Simulation summary

We ran PBE+D3(BJ) on an ultrathin sheet of HfSn3S4Se4 (Pm, monoclinic) (1 layer) and found that its average nearest-neighbor distance is 2.619 Å, its thickness between the outermost atoms is 3.344 Å, its lattice parameter a is 3.727 Å and its length of lattice vector b is 12.95 Å.